Computed values

| Compound | Space group | System | Theory | Mn⁴⁺ ²E emission energy (r2SCAN+U) [eV] |
|---|---|---|---|---|
| MgInAlO₄ | P2/m, no. 10 | - | r2SCAN+U, scaled to measurement | 1.92 |
| β-Li₂TiO₃ | C2/c, no. 15 | ion: Mn4+ | r2SCAN+U, scaled to measurement | 1.79 |
| LiInW2O8 | C2/c | - | r2SCAN+U, scaled to measurement | 1.83 |
| ZnInAlO₄ | P2/m, no. 10 | - | r2SCAN+U, scaled to measurement | 1.90 |
| pyrochlore La₂Ti₂O₇ | - | - | r2SCAN+U, scaled to measurement | 1.91 |
| InAlO₃ | Pnma, no. 62 | - | r2SCAN+U, scaled to measurement | 1.84 |
| TiAs₂O₇ | C2, no. 5 | - | r2SCAN+U, scaled to measurement | 1.81 |
| GaZrTaO₆ | P4₂nm, no. 102 | ion: Mn4+ | r2SCAN+U, scaled to measurement | 1.86 |
| In₂GaAlO₆ | Pm, no. 6 | - | r2SCAN+U, scaled to measurement | 1.93 |
| LaZrTaO₆ | P312, no. 149 | - | r2SCAN+U, scaled to measurement | 1.86 |
| Al(OH)₂Cl·2H₂O | C2/c, no. 15 | - | r2SCAN+U, scaled to measurement | 1.75 |